Computed values

Formula; Space group; Functional; DOS(EF) [per eV per atom]
Au3Sn4As; Cmmm; DFT (r2SCAN); 0.41